Computed values

## La3Ga4Ge4(114) surface (Immm, orthorhombic)
r2SCAN+rVV10 results
workfunction: 3.9 eV

## V5C2(150) surface (C2/m, monoclinic)
r²SCAN results
workfunction: 3.4 eV

## Ti8MnCu3(106) surface (P4/mmm, tetragonal)
r²SCAN results
workfunction: 4.3 eV

## PrAg2Al3(11-21) surface (P6/mmm, hexagonal)
r²SCAN results
workfunction: 4.1 eV

## Al7Ti8SbN16(011) surface (P-1, triclinic)
r²SCAN results
workfunction: 4.6 eV

## BaAg3Zn2(30-31) surface (P6/mmm, hexagonal)
r2SCAN+rVV10 results
workfunction: 3.3 eV

## α-thorium disilicide(112) surface
GGA-PBEsol results
workfunction: 3.9 eV

## Tb3Cu2Ge4(111) surface (C2/m, monoclinic)
r²SCAN results
workfunction: 3.5 eV

## L12 ScPt3 (Pm-3m), (110) surface
GGA-PBEsol results
workfunction: 4.6 eV

## Ta2Cr3Si(11-20) surface (P63/mmc, hexagonal), spin polarization neglected
r2SCAN+rVV10 results
workfunction: 4.0 eV

## Hf2NbSi2(210) surface (P4/mbm, tetragonal)
r²SCAN results
workfunction: 4.1 eV

## HfTi4N4(001) surface (I4/m, tetragonal)
r²SCAN results
workfunction: 2.8 eV

## NiHfTe2(010) surface (Cmce, orthorhombic), spin polarization neglected
r2SCAN+rVV10 results
workfunction: 4.7 eV

## Pt2Al(012) surface (Pmma, orthorhombic)
r²SCAN results
workfunction: 5.2 eV

## Li3YPt2(01-11) surface (P-3m1, trigonal)
r²SCAN results
workfunction: 3.1 eV

## Zr3Pd4(3-2-12) surface (R-3, rhombohedral)
r²SCAN results
workfunction: 4.0 eV